DFT results

a-SiO2 with 4.1 F/nm², tricarbonyl(trimethylenemethane)ruthenium adsorbed, in-plane cell area 1.45 nm² / rev-vdW-DF2//r²SCAN+rVV10 (remark: not checked against measurements; one patch of a glass that a learned potential made; the slab has a lower form) / molecular adsorption energy (negative if bound): -0.58 eV
gaseous [CuI]2, name: copper monoiodide dimer / CCSD(T)//ωB97X-D3(BJ) / vertical ionization energy: 8.85 eV
bare Cu(111), ordered monolayer of the thiol C2H6S (R-SH → RS* + ½ H2, R = ethyl), 3.64 molecules per nm², 1 per cell / optB88-vdW on rev-vdW-DF2 geometries (remark: this kind of calculation missed its lab check; without the metal adatoms that real thiolates bind; such changes were mostly too negative; noisy by about 0.05 eV) / change in work function on coating: -1.05 eV
the reaction Si(CH3)2(N(C(CH3)(NCH3))(CH3))* → Si(CH3)(N(C(CH3)(NCH3))(CH3))* + CH3* on Ru(0001) / RPBE//rev-vdW-DF2 / activation barrier from the adsorbed reactant: 0.34 eV
InGaZnO4 (P2/m), Tc on Ga's site, with its cations ordered, in its lowest form at each charge / DD-r²SCAN (remark: not checked against measurements) / transition level above valence band (+2/+1): 2.40 eV / pressure coefficient of the transition level's height above the valence band (+2/+1): -14 meV/GPa / pressure coefficient of the transition level's depth below the conduction band (+2/+1): 37 meV/GPa
an extra Ag atom in amorphous Na2Si2O5, mean over cells' lowest sites / r2SCAN (remark: not checked against measurements; a learned potential made the glass; inside a band) / transition level above valence band (+2/+1): -0.28 eV
the aqueous cleavage of the Si-Sn bond of SiH3-SnH3 (a cluster model of SiGeSn) by OH⁻, 3 further explicit waters, etchant at 1 mol/L, associative path / PBE0-D3(BJ)/SMD//B3LYP-D4 (remark: this method missed its lab check) / Gibbs energy of the reactant complex relative to the separated reactants (25 °C): 33.0 kJ/mol / Gibbs energy of the first transition state relative to the separated reactants (Si-O forms, 25 °C): 55.2 kJ/mol / Gibbs energy of the first intermediate relative to the separated reactants (adduct, 25 °C): 41.2 kJ/mol / Gibbs energy of the second transition state relative to the separated reactants (Si-Sn breaks, 25 °C): 44.7 kJ/mol / Gibbs energy of the second intermediate relative to the separated reactants (with the bond broken and a new group on the center, 25 °C): -20.4 kJ/mol / Gibbs energy of the third transition state relative to the separated reactants (H transfer, 25 °C): 11.7 kJ/mol
gas-phase dissociation AsH2Et⁺ → AsH2 + C2H5⁺ / ωB97M-V//ωB97X-D3(BJ) (remark: not checked against measurements) / dissociation energy at 0 K: 1.75 eV
non-crystalline HfO2 with 6.7 surface OH groups per square nanometer, reaction [C2H3O2]* + Hf(MeCp)2Me(OMe) → Me* + [C2H3O2]Hf(MeCp)2(OMe)* (Hf(MeCp)2Me(OMe) = methoxo(methyl)bis(methylcyclopentadienyl)hafnium) at a full inhibitor layer of acetic acid (bound by AcOH + OH* → C2H3O2* + H2O; 6.7 per nm²), less one molecule per cell,, in-plane cell area 1.19 nm² / r²SCAN+rVV10 (remark: not checked against measurements; one patch of a glass that a learned potential made) / transition-state energy (relative to the separated reactants): 0.96 eV / activation barrier (from the adsorbed state): 1.71 eV / reaction energy (from the separated reactants to the adsorbed products): 0.49 eV
cubic indium oxide, Cr replacing In, In site type: 6 × O at mean 2.18 Å, spin polarization 2 μB at q = +1 and 3 μB at q = 0, metastable minimum used for q = +1 / DD-r²SCAN + one-dimensional multiphonon theory with HSE06 coupling (remark: the host also self-traps holes; from an extrapolated curve; near or past the s-wave limit, so it only shows fast capture; such values missed their lab check badly, and real capture can be far faster) / direct multiphonon capture cross-section at 300 K (hole capture at charge 0): 1.2e-14 cm²
vapor-phase conversion of RuOF4 and Al(CH3)3 into RuO(CH3)F3 and Al(CH3)2F by exchange of ligands / PW6B95-D3(BJ)//ωB97X-D3(BJ) (ωB97X-V for some structures) (remark: not checked against measurements) / activation enthalpy at 298 K (from separated reactants, singlet path): -39.1 kJ/mol
orthorhombic NbNiB2 (Pnma), r2SCAN cell and atomic positions, with c > a > b / r²SCAN + Boltzmann transport with a constant mean free path (remark: this method missed its lab check; the bands' parts of the mean Hall coefficient nearly cancel, so unequal scattering could change even its sign; so anisotropic that a polycrystal's value can lie far from the mean) / ordinary weak-field Hall coefficient at 295 K (negative if electron-like) (field along a): -10.5 ×10⁻¹⁰ m³/C / ordinary weak-field Hall coefficient at 295 K (negative if electron-like) (field along b): 4.14 ×10⁻¹⁰ m³/C / ordinary weak-field Hall coefficient at 295 K (negative if electron-like) (field along c): 0.780 ×10⁻¹⁰ m³/C / ordinary weak-field Hall coefficient at 295 K (negative if electron-like) (averaged over directions): -1.86 ×10⁻¹⁰ m³/C